Computed values

Compound	Space group	System	Method	Remark	Oxygen-17 quadrupole coupling constant (QCC) [MHz]	Site spin magnetisation (Voronoi-cell integration) [electrons]
HfO2	Pca21	Si on Hf's site next to interstitial H, charge 0, spin 1/2, about C1 symmetry, nucleus: O with 1 H at 1.00 Å and 3 Hf at 2.16 to 2.26 Å, 2.8 Å from the atom with the most spin	r2SCAN on HSE06 geometries	this charge is never the stable one; the electron may be partly the host's own	-5.42	0.087